DFT results

We ran RPBE on substitutional Al on Co sites at the CoAl(110)/3C-SiC(111) interface (Si-terminated SiC) (8:11 surface-cell coincidence at 12.4° rotation, SiC strained by 3.1% and -3.3%, one antisite atom per 0.90 nm²) (remark: not checked against measurements; an idealized interface, with no sites tried inside the SiC; the host has moments that may be an artifact; the interface was relaxed in a higher electronic state) and found that its segregation energy from a substitutional site in bulk CoAl (negative if bound) (most stable site) is -1.08 eV.